Simulation summary

Crystal	Space group	System	Method	Remark	Result	experiment
TmAgTe2	P3m1	temperature: 300	Boltzmann equation in r2SCAN	-	mean lattice thermal conductivity at 300 K by the Boltzmann equation in r2SCAN 0.85 W/(m K); lattice thermal conductivity in r2SCAN at 300 K in the worst direction 0.638 W/(m K); ratio of the best direction's lattice thermal conductivity to the worst's at 300 K by the Boltzmann equation in r2SCAN 1.50; mean width of the phonons, as a share of their frequency, at 300 K by the Boltzmann equation in r2SCAN 6.78 %; share of the lattice thermal conductivity that is tunnelling between modes at 300 K by the Boltzmann equation in r2SCAN 13.59 %	-
rhombohedral ScAlCO	R-3m	temperature: 300	Boltzmann equation in r2SCAN	-	mean lattice thermal conductivity at 300 K by the Boltzmann equation in r2SCAN 17.28 W/(m K); lattice thermal conductivity in its worst direction at 300 K by the Boltzmann equation in r2SCAN 17.07 W/(m K); ratio of the best direction's lattice thermal conductivity to the worst's at 300 K by the Boltzmann equation in r2SCAN 1.02; mean width of the phonons, as a share of their frequency, at 300 K by the Boltzmann equation in r2SCAN 1.85 %; share of the lattice thermal conductivity that is tunnelling between modes at 300 K by the Boltzmann equation in r2SCAN 1.79 %	-
monoclinic Cd2FeSbO6	P21/c	temperature: 300	Boltzmann equation in r2SCAN	without scattering by spins	mean lattice thermal conductivity at 300 K by the Boltzmann equation in r2SCAN 3.89 W/(m K); lattice thermal conductivity in r2SCAN at 300 K in the worst direction 3.74 W/(m K); ratio of the best direction's lattice thermal conductivity to the worst's at 300 K by the Boltzmann equation in r2SCAN 1.09	-
Zn3Ta2O8	C2/c	temperature: 300, grain: 1	Boltzmann equation in r2SCAN	-	mean lattice thermal conductivity at 300 K by the Boltzmann equation in r2SCAN 5.58 W/(m K); lattice thermal conductivity in its worst direction at 300 K by the Boltzmann equation in r2SCAN 4.99 W/(m K); ratio of the best direction's lattice thermal conductivity to the worst's at 300 K by the Boltzmann equation in r2SCAN 1.28; mean width of the phonons, as a share of their frequency, at 300 K by the Boltzmann equation in r2SCAN 2.09 %; share of the lattice thermal conductivity that is tunnelling between modes at 300 K by the Boltzmann equation in r2SCAN 7.01 %; mean lattice thermal conductivity in grains of 1 nm at 300 K by the Boltzmann equation in r2SCAN 0.841 W/(m K)	-
triclinic Hf3SnO8	P1	temperature: 300, grain: 20	Boltzmann equation in r2SCAN	-	mean lattice thermal conductivity at 300 K by the Boltzmann equation in r2SCAN 6.89 W/(m K); lattice thermal conductivity in its worst direction at 300 K by the Boltzmann equation in r2SCAN 5.85 W/(m K); ratio of the best direction's lattice thermal conductivity to the worst's at 300 K by the Boltzmann equation in r2SCAN 1.31; mean width of the phonons, as a share of their frequency, at 300 K by the Boltzmann equation in r2SCAN 1.72 %; share of the lattice thermal conductivity that is tunnelling between modes at 300 K by the Boltzmann equation in r2SCAN 4.71 %; mean lattice thermal conductivity in r2SCAN at 300 K in grains of 20 nm 2.91 W/(m K)	-
cubic MgMo2O4	F-43m	temperature: 300	Boltzmann equation in r2SCAN	-	mean lattice thermal conductivity at 300 K by the Boltzmann equation in r2SCAN 11.12 W/(m K); lattice thermal conductivity in its worst direction at 300 K by the Boltzmann equation in r2SCAN 11.12 W/(m K); ratio of the best direction's lattice thermal conductivity to the worst's at 300 K by the Boltzmann equation in r2SCAN 1.00; mean width of the phonons, as a share of their frequency, at 300 K by the Boltzmann equation in r2SCAN 1.15 %; share of the lattice thermal conductivity that is tunnelling between modes at 300 K by the Boltzmann equation in r2SCAN 2.60 %	-
tetragonal AgCuAl2S4	I-4	temperature: 300	Boltzmann equation in r2SCAN+rVV10	-	mean lattice thermal conductivity at 300 K by the Boltzmann equation in r2SCAN 2.08 W/(m K); lattice thermal conductivity in r2SCAN with dispersion forces at 300 K in the worst direction 1.89 W/(m K); ratio of the lattice thermal conductivity in r2SCAN with dispersion forces at 300 K in the best direction to that in the worst 1.15; mean width of the phonons, as a share of their frequency, in r2SCAN with dispersion forces at 300 K 3.1 %; share of the lattice thermal conductivity that is tunnelling between modes at 300 K by the Boltzmann equation in r2SCAN 6.65 %	-
monoclinic Mg3TeSe2	C2/c	temperature: 300, grain: 20	Boltzmann equation in r2SCAN	-	mean lattice thermal conductivity at 300 K by the Boltzmann equation in r2SCAN 1.81 W/(m K); lattice thermal conductivity in its worst direction at 300 K by the Boltzmann equation in r2SCAN 1.68 W/(m K); ratio of the best direction's lattice thermal conductivity to the worst's at 300 K by the Boltzmann equation in r2SCAN 1.17; mean width of the phonons, as a share of their frequency, at 300 K by the Boltzmann equation in r2SCAN 6.48 %; share of the lattice thermal conductivity that is tunnelling between modes at 300 K by the Boltzmann equation in r2SCAN 20.61 %; mean lattice thermal conductivity in r2SCAN at 300 K in grains of 20 nm 1.07 W/(m K)	-
rhombohedral Ca3SnSe4	R-3m	temperature: 300	Boltzmann equation in r2SCAN	-	mean lattice thermal conductivity at 300 K by the Boltzmann equation in r2SCAN 1.60 W/(m K); lattice thermal conductivity in its worst direction at 300 K by the Boltzmann equation in r2SCAN 1.38 W/(m K); ratio of the best direction's lattice thermal conductivity to the worst's at 300 K by the Boltzmann equation in r2SCAN 1.24; mean width of the phonons, as a share of their frequency, at 300 K by the Boltzmann equation in r2SCAN 4.80 %; share of the lattice thermal conductivity that is tunnelling between modes at 300 K by the Boltzmann equation in r2SCAN 18.34 %	-
monoclinic ZnBeSi2N4	Pc	temperature: 300	Boltzmann equation in r2SCAN	-	mean lattice thermal conductivity at 300 K by the Boltzmann equation in r2SCAN 37.37 W/(m K); lattice thermal conductivity in r2SCAN at 300 K in the worst direction 35.11 W/(m K); ratio of the lattice thermal conductivity in r2SCAN at 300 K in the best direction to that in the worst 1.17; mean width of the phonons, as a share of their frequency, in r2SCAN at 300 K 0.4 %; share of the lattice thermal conductivity that is tunnelling between modes at 300 K by the Boltzmann equation in r2SCAN 0.51 %	-
tetragonal LiHfON	I41md	temperature: 300, grain: 20	Boltzmann equation in r2SCAN	-	mean lattice thermal conductivity at 300 K by the Boltzmann equation in r2SCAN 10.56 W/(m K); lattice thermal conductivity in its worst direction at 300 K by the Boltzmann equation in r2SCAN 9.48 W/(m K); ratio of the best direction's lattice thermal conductivity to the worst's at 300 K by the Boltzmann equation in r2SCAN 1.17; mean width of the phonons, as a share of their frequency, at 300 K by the Boltzmann equation in r2SCAN 3.56 %; share of the lattice thermal conductivity that is tunnelling between modes at 300 K by the Boltzmann equation in r2SCAN 2.80 %; mean lattice thermal conductivity in r2SCAN at 300 K in grains of 20 nm 2.54 W/(m K)	-
MgCd2Se3	Cmc21	temperature: 300	Boltzmann equation in r2SCAN+rVV10	-	mean lattice thermal conductivity at 300 K by the Boltzmann equation in r2SCAN 3.73 W/(m K); lattice thermal conductivity in its worst direction at 300 K by the Boltzmann equation in r2SCAN 3.53 W/(m K); ratio of the best direction's lattice thermal conductivity to the worst's at 300 K by the Boltzmann equation in r2SCAN 1.16; mean width of the phonons, as a share of their frequency, at 300 K by the Boltzmann equation in r2SCAN 1.68 %; share of the lattice thermal conductivity that is tunnelling between modes at 300 K by the Boltzmann equation in r2SCAN 2.52 %	-
MgBe2Te3	Cc	temperature: 300, grain: 1	Boltzmann equation in r2SCAN+rVV10	-	mean lattice thermal conductivity at 300 K by the Boltzmann equation in r2SCAN 15.45 W/(m K); lattice thermal conductivity in its worst direction at 300 K by the Boltzmann equation in r2SCAN 14.65 W/(m K); ratio of the best direction's lattice thermal conductivity to the worst's at 300 K by the Boltzmann equation in r2SCAN 1.09; mean width of the phonons, as a share of their frequency, at 300 K by the Boltzmann equation in r2SCAN 0.54 %; share of the lattice thermal conductivity that is tunnelling between modes at 300 K by the Boltzmann equation in r2SCAN 0.72 %; mean lattice thermal conductivity in grains of 1 nm at 300 K by the Boltzmann equation in r2SCAN 0.490 W/(m K)	-
CdGaAsS	Pca21	temperature: 300	Boltzmann equation in r2SCAN	-	mean lattice thermal conductivity at 300 K by the Boltzmann equation in r2SCAN 8.38 W/(m K); lattice thermal conductivity in r2SCAN at 300 K in the worst direction 7.00 W/(m K); ratio of the best direction's lattice thermal conductivity to the worst's at 300 K by the Boltzmann equation in r2SCAN 1.21; mean width of the phonons, as a share of their frequency, at 300 K by the Boltzmann equation in r2SCAN 1.00 %; share of the lattice thermal conductivity that is tunnelling between modes at 300 K by the Boltzmann equation in r2SCAN 1.00 %	-
trigonal Ga2Al4O9	P-3c1	temperature: 300, grain: 1	Boltzmann equation in r2SCAN	-	mean lattice thermal conductivity at 300 K by the Boltzmann equation in r2SCAN 15.55 W/(m K); lattice thermal conductivity in its worst direction at 300 K by the Boltzmann equation in r2SCAN 14.53 W/(m K); ratio of the best direction's lattice thermal conductivity to the worst's at 300 K by the Boltzmann equation in r2SCAN 1.21; mean width of the phonons, as a share of their frequency, at 300 K by the Boltzmann equation in r2SCAN 1.11 %; share of the lattice thermal conductivity that is tunnelling between modes at 300 K by the Boltzmann equation in r2SCAN 5.18 %; mean lattice thermal conductivity in grains of 1 nm at 300 K by the Boltzmann equation in r2SCAN 1.63 W/(m K)	-
hexagonal Sr3GaN3	P63/m	temperature: 300	Boltzmann equation in r2SCAN	-	mean lattice thermal conductivity at 300 K by the Boltzmann equation in r2SCAN 5.23 W/(m K); lattice thermal conductivity in its worst direction at 300 K by the Boltzmann equation in r2SCAN 4.44 W/(m K); ratio of the best direction's lattice thermal conductivity to the worst's at 300 K by the Boltzmann equation in r2SCAN 1.54; mean width of the phonons, as a share of their frequency, at 300 K by the Boltzmann equation in r2SCAN 2.22 %; share of the lattice thermal conductivity that is tunnelling between modes at 300 K by the Boltzmann equation in r2SCAN 4.15 %	-
orthorhombic SrZn2O3	Cmc21	temperature: 300	Boltzmann equation in r2SCAN	-	mean lattice thermal conductivity at 300 K by the Boltzmann equation in r2SCAN 4.41 W/(m K); lattice thermal conductivity in r2SCAN at 300 K in the worst direction 3.48 W/(m K); ratio of the best direction's lattice thermal conductivity to the worst's at 300 K by the Boltzmann equation in r2SCAN 1.50; mean width of the phonons, as a share of their frequency, at 300 K by the Boltzmann equation in r2SCAN 2.37 %; share of the lattice thermal conductivity that is tunnelling between modes at 300 K by the Boltzmann equation in r2SCAN 5.77 %	-
YAB (YAl3(BO3)4)	R32	temperature: 300, grain: 20	Boltzmann equation in r2SCAN	-	mean lattice thermal conductivity at 300 K by the Boltzmann equation in r2SCAN 10.58 W/(m K); lattice thermal conductivity in its worst direction at 300 K by the Boltzmann equation in r2SCAN 10.26 W/(m K); ratio of the best direction's lattice thermal conductivity to the worst's at 300 K by the Boltzmann equation in r2SCAN 1.10; mean width of the phonons, as a share of their frequency, at 300 K by the Boltzmann equation in r2SCAN 1.01 %; share of the lattice thermal conductivity that is tunnelling between modes at 300 K by the Boltzmann equation in r2SCAN 5.66 %; mean lattice thermal conductivity in r2SCAN at 300 K in grains of 20 nm 5.09 W/(m K)	thermal conductivity 11.591 W/(m K) (single crystal, along c)
rhombohedral Al6C3N2	R-3m	temperature: 300, grain: 20	Boltzmann equation in r2SCAN	-	mean lattice thermal conductivity at 300 K by the Boltzmann equation in r2SCAN 24.22 W/(m K); lattice thermal conductivity in its worst direction at 300 K by the Boltzmann equation in r2SCAN 22.33 W/(m K); ratio of the best direction's lattice thermal conductivity to the worst's at 300 K by the Boltzmann equation in r2SCAN 1.13; mean width of the phonons, as a share of their frequency, at 300 K by the Boltzmann equation in r2SCAN 1.25 %; share of the lattice thermal conductivity that is tunnelling between modes at 300 K by the Boltzmann equation in r2SCAN 2.39 %; mean lattice thermal conductivity in r2SCAN at 300 K in grains of 20 nm 9.38 W/(m K)	-
tetragonal Sc2GeS	I41/amd	temperature: 300	Boltzmann equation in r2SCAN	without scattering by electrons; metallic, and in good metals electrons carry most of the heat; the lattice part leaves out scattering by electrons, so may be too high	mean lattice thermal conductivity at 300 K by the Boltzmann equation in r2SCAN 20.28 W/(m K); lattice thermal conductivity in r2SCAN at 300 K in the worst direction 16.77 W/(m K); ratio of the lattice thermal conductivity in r2SCAN at 300 K in the best direction to that in the worst 1.31	-
rhombohedral BaZr4(AsO4)6	R-3	temperature: 300	Boltzmann equation in r2SCAN	-	mean lattice thermal conductivity at 300 K by the Boltzmann equation in r2SCAN 0.91 W/(m K); lattice thermal conductivity in its worst direction at 300 K by the Boltzmann equation in r2SCAN 0.86 W/(m K); ratio of the best direction's lattice thermal conductivity to the worst's at 300 K by the Boltzmann equation in r2SCAN 1.15; mean width of the phonons, as a share of their frequency, in r2SCAN at 300 K 6.4 %; share of the lattice thermal conductivity that is tunnelling between modes at 300 K by the Boltzmann equation in r2SCAN 63.12 %	-
tetragonal Cu2BeGeS4	I-4	temperature: 300	Boltzmann equation in r2SCAN	-	mean lattice thermal conductivity at 300 K by the Boltzmann equation in r2SCAN 8.26 W/(m K); lattice thermal conductivity in its worst direction at 300 K by the Boltzmann equation in r2SCAN 8.23 W/(m K); ratio of the best direction's lattice thermal conductivity to the worst's at 300 K by the Boltzmann equation in r2SCAN 1.00; mean width of the phonons, as a share of their frequency, at 300 K by the Boltzmann equation in r2SCAN 1.71 %; share of the lattice thermal conductivity that is tunnelling between modes at 300 K by the Boltzmann equation in r2SCAN 1.30 %	-
orthorhombic Cd3BeS4	Pmn21	temperature: 300	Boltzmann equation in r2SCAN+rVV10	-	mean lattice thermal conductivity at 300 K by the Boltzmann equation in r2SCAN 5.30 W/(m K); lattice thermal conductivity in its worst direction at 300 K by the Boltzmann equation in r2SCAN 4.70 W/(m K); ratio of the best direction's lattice thermal conductivity to the worst's at 300 K by the Boltzmann equation in r2SCAN 1.21; mean width of the phonons, as a share of their frequency, at 300 K by the Boltzmann equation in r2SCAN 1.28 %; share of the lattice thermal conductivity that is tunnelling between modes at 300 K by the Boltzmann equation in r2SCAN 1.94 %	-
monoclinic ordered InSe0.75S0.25	Cm	temperature: 300	Boltzmann equation in r2SCAN+rVV10	-	mean lattice thermal conductivity at 300 K by the Boltzmann equation in r2SCAN 7.08 W/(m K); lattice thermal conductivity in its worst direction at 300 K by the Boltzmann equation in r2SCAN 1.47 W/(m K); ratio of the best direction's lattice thermal conductivity to the worst's at 300 K by the Boltzmann equation in r2SCAN 7.14; mean width of the phonons, as a share of their frequency, at 300 K by the Boltzmann equation in r2SCAN 0.88 %; share of the lattice thermal conductivity that is tunnelling between modes at 300 K by the Boltzmann equation in r2SCAN 0.65 %	-